| Formula | Case | Theory | Remark | Result |
|---|---|---|---|---|
| low-density amorphous InGaZnO₄ (5.53 g/cm³) | O atom (bonded to 3 In and 1 Ga at 1.89 to 2.26 Å), pristine structure from quench run 3 | r²SCAN | such values missed their lab check; a learned potential made the glass | quadrupole coupling C_Q of ¹⁷O 2.14 MHz; field-gradient asymmetry η 0.76 |
| non-crystalline In–Ga–Zn oxide with [In]:[Ga]:[Zn] = 2:3:1 | O atom (bonded to 2 In and 1 Ga; 3.43 Å from the defect) at interstitial H (charge +1; as a hydroxyl; nearest metals Ga at 2.6 Å, In at 2.6 Å, Ga at 2.7 Å, In at 2.8 Å and In at 3.0 Å) | HSE06 on r2SCAN geometries | such values missed their lab check; a learned potential made the glass | quadrupole coupling C_Q of ¹⁷O 5.17 MHz |
| non-crystalline In–Ga–Zn oxide with [In]:[Ga]:[Zn] = 1:3:2 | O atom (bonded to 2 In and 1 Ga at 1.86 to 2.20 Å), pristine structure from quench run 5 | HSE06 on r2SCAN geometries | such values missed their lab check; a learned potential made the glass | quadrupole coupling C_Q of ¹⁷O -4.21 MHz |
| amorphous In-Ga-Zn oxide (In:Ga:Zn = 1:2:1) | O atom (bonded to 1 In, 1 Ga and 1 Zn; 2.98 Å from the defect) at an O vacancy (charge 0; the missing O was bonded to 1 In, 2 Ga and 1 Zn; nearest metals Ga at 1.6 Å, In at 1.7 Å, Ga at 2.1 Å, Zn at 2.5 Å and Zn at 3.6 Å) | r²SCAN | such values missed their lab check; a learned potential made the glass | quadrupole coupling C_Q of ¹⁷O 5.05 MHz; field-gradient asymmetry η 0.30 |
| non-crystalline In–Ga–Zn oxide with [In]:[Ga]:[Zn] = 2:1:2 | O atom (bonded to 3 In and 1 Zn at 2.01 to 2.20 Å), pristine structure from quench run 3 | r²SCAN | such values missed their lab check; a learned potential made the glass; the sign means little, as η is near 1 | quadrupole coupling C_Q of ¹⁷O -1.44 MHz; field-gradient asymmetry η 0.93 |
| non-crystalline In–Ga–Zn oxide with [In]:[Ga]:[Zn] = 1:1:2 | O atom (bonded to 1 In, 1 Ga and 2 Zn at 1.93 to 2.19 Å), pristine structure from quench run 3 | HSE06 on r2SCAN geometries | such values missed their lab check; a learned potential made the glass | quadrupole coupling C_Q of ¹⁷O 2.55 MHz |
| amorphous Ga2O3 | O atom (bonded to 3 Ga; 2.64 Å from the defect) at an O vacancy holding one H (charge +1; as H on metal; the missing O was bonded to 3 Ga; nearest metals Ga at 1.8 Å, Ga at 2.0 Å, Ga at 2.9 Å, Ga at 3.0 Å and Ga at 3.4 Å) | HSE06 on r2SCAN geometries | such values missed their lab check; a learned potential made the glass | quadrupole coupling C_Q of ¹⁷O 5.03 MHz |
| non-crystalline In–Ga–Zn oxide with [In]:[Ga]:[Zn] = 5:1:3 | O atom (bonded to 3 In and 1 Zn; 3.13 Å from the defect) at an O vacancy holding one H (charge -1; as H on metal; the missing O was bonded to 1 Ga and 2 Zn; nearest metals Zn at 2.0 Å, Zn at 2.0 Å, Ga at 2.1 Å, In at 2.6 Å and Ga at 3.3 Å) | HSE06 on r2SCAN geometries | such values missed their lab check; a learned potential made the glass; metals trap two of the electrons, and in HSE06 such forms are almost never as stable as charge +1 | quadrupole coupling C_Q of ¹⁷O 2.57 MHz |
| non-crystalline In–Ga–Zn oxide with [In]:[Ga]:[Zn] = 2:1:1 | O atom (bonded to 2 In, 1 Ga and 1 Zn at 1.88 to 2.39 Å), pristine structure from quench run 6 | r²SCAN | such values missed their lab check; a learned potential made the glass | quadrupole coupling C_Q of ¹⁷O -3.04 MHz; field-gradient asymmetry η 0.48 |
| amorphous In-Ga oxide (In:Ga = 1:1) | O atom (bonded to 4 In; 3.24 Å from the defect) at an O vacancy holding one H (charge -1; as H on metal; the missing O was bonded to 3 In; nearest metals In at 1.6 Å, In at 2.1 Å, Ga at 3.1 Å, In at 3.5 Å and In at 3.6 Å) | LAK on r2SCAN geometries | such values missed their lab check; a learned potential made the glass; it may ionize in a larger cell; metals trap two of the electrons, and in HSE06 such forms are almost never as stable as charge +1 | quadrupole coupling C_Q of ¹⁷O 2.09 MHz |